Simulation summary

Compound, Space group, Case, Functional, Remark, Result, observed
Ba3Bi2O6, I4/mmm, -, AMSET (on r2SCAN's bands), -, electron drift mobility in the photodiode 15.8 cm² V⁻¹ s⁻¹; photodiode hole mobility μh 78.0 cm² V⁻¹ s⁻¹, -
Hf2AsSe2, R-3m, -, r2SCAN+D4, -, cell volume per atom 23.1 Å3/atom, -
CaLaInO₂, I4mm, -, r²SCAN, -, E_f -2.40 eV/atom, -
CdAlSiAs₃, C222₁, -, HSEsol, without LO-TO splitting, top zone-centre optical mode 416 cm^-1, -
Hf3ON3, I-43m, -, r²SCAN, -, compression modulus 155 GPa, -
NiPd₃O₈, R3̄m, -, r²SCAN, -, E_f -0.53 eV/atom, -
CaO, -, "wavelength: 157, thickness: 2000, diameter: 50, bias: 3, gap: G0W0, bands: semilocal", AMSET (on r2SCAN's bands), -, electron drift mobility in the photodiode 64.2 cm² V⁻¹ s⁻¹; photodiode hole mobility μh 16.4 cm² V⁻¹ s⁻¹, -
BaThO₃, Pnma, (110) facet, r²SCAN, -, surface energy γ 0.85 J m⁻², -
AlSi₂ON₃, P2₁/m, -, GGA-PBEsol, -, mass per unit volume 3.08 g/cc; ΔE vs. competing phases 75 meV per atom, "AlSi2ON3 (β, P63/m): density 3.123 g/cm³ (calculated from lattice parameters)"
Co₂AlRh₃Se₂S₆, R3̄m, (0001) facet, r2SCAN+rVV10, -, IP 5.25 eV, -
ZnMn2WN4, I-4, -, HSE, -, cell volume per atom 12.7 Å3/atom, -
Ni₉O₁₄, P1̄, -, r2SCAN+U, -, mass per unit volume 5.33 g/cc; ΔE vs. competing phases 63 meV per atom, -